DFT results

Formula; Case; Method; Remark; Apparent barrier (transition state vs. separated reactants) [eV]; Activation barrier relative to the adsorbed state [eV]
SiOCH model surface of methylated a-SiO2 (2.8 Si-CH3/nm², 1.4 OH/nm²); "reaction [C3H8Si]H* + RuO4 → [C3H8Si]ORuO2(OH)* at a full inhibitor layer of (dimethylamino)trimethylsilane (bound by SiMe3(NMe2) + H* → SiC3H9* + C2H7N; 0.7 per nm²), surface cell area 1.45 nm²"; optB88-vdW//r2SCAN+rVV10; "not checked against measurements; an unconfirmed saddle; one patch of a glass that a learned potential made; the slab may have a lower form"; 0.72; 1.42